First-principles data

Within hybrid DFT (HSE06), the (11-1) face of KOH·4H2O (P21/c, no. 14) (terminated by half a layer of O2H2 over 2 H, from the bulk band edges) is found to have a VBM depth below vacuum of 7.2 eV.

Within r2SCAN with HSE06 band edges, Mg at the Al position (Mg(Al)) in AgCd2AlS4 (I-42m, no. 121) (remark: further charges may be stable) is found to have a (-1/0) charge transition level above the VBM of 0.57 eV and a (-1/0) charge transition level below the CBM of 1.90 eV.

C2H12ClNNa2O8P2 (P21/m, no. 11) was studied in r2SCAN+rVV10, where its exfoliation energy per unit area equals 49.2 meV Å⁻², its E_exfol/atom equals 49 meV per atom, its exfoliation energy E_exf with the layer frozen at its bulk geometry equals 62.0 meV Å⁻², its IE (monolayer) equals 6.03 eV and its monolayer electron affinity χ equals 0.70 eV.

A B vacancy defect (Vac(B)) in icosahedral boron arsenide (B6As) (lattice site 18h, frac. coords 0.1 0.9 0.38, in the growth limit where the defect forms most readily) was studied in r2SCAN with HSE06 band edges (remark: further charges may be stable), where its formation energy (EF = Eg/2) equals 4.75 eV.